Simulation summary

compound, space group, system, method, remark, result
InGaPAs, Pmm2, +0.5% isotropic strain within the (100) plane, PBE+D3(BJ), -, elastic strain energy 0.530 meV atom⁻¹; average in-plane stress (σxx + σyy)/2 (tensile > 0) 0.686 GPa
InGa3N3As, P3m1, -, PET-OMAD-S (machine-learned potential), -, C44 47.02 GPa; ν (Hill average) 0.322; empirically predicted hardness HV 7.186 GPa; vL (polycrystal) 5.427 km s⁻¹; transverse wave speed cT in a polycrystalline solid 2.781 km s⁻¹; Debye temperature (elastic) 377.1 K
MoSnS4, P-4m2, -, MACE-MPA-0 (machine-learned potential), doubtful, ΔHf -0.2 eV per atom
LiAuSb, P4/nmm, -3% biaxial strain in the (100) plane, MACE-MPA-0 (machine-learned potential), -, average volume per atom 22 A^3/atom
MgAl2H8, -, sheet, PBEsol, -, electron affinity χ 3.3 eV
AuBiH4, Cmmm, at 4 GPa, rev-vdW-DF2, -, average volume per atom 12 A^3/atom
TaW2Ge3Si3, Cm, -, PET-OMAD-S (machine-learned potential), -, bulk modulus B0 186 GPa
Mg2SnGeO6, R3, -, MACE-MPA-0 (machine-learned potential), without LO-TO splitting, top zone-centre optical mode 677 cm⁻¹
GeSc2SeTe3, Imm2, at 0.5 GPa, PET-OMAD-S (machine-learned potential), -, average volume per atom 27 A^3/atom
HfZr2N3, C2/m, "C2/m ordering, 50% unlike pairs", PBEsol, -, theoretical density 9.576 g/cm3; avg. NN distance rNN 2.248 Å; unit-cell edge length a 16.66 Å; length of lattice vector b 3.205 Å; c-axis lattice parameter 5.552 Å; lattice angle β of the conventional cell 109.4 deg
HfWSiPd, Pmmm, at 10 GPa, r2SCAN+SOC, -, DOS within ~0.2 eV of EF 0.485 states/eV per atom
CaGaAlTe4, I222, -, LDA, -, average electron effective mass 0.20 m_0